Calculated properties

LuMgF5 in C2/c by PBEsol → average electron effective mass 0.54 m₀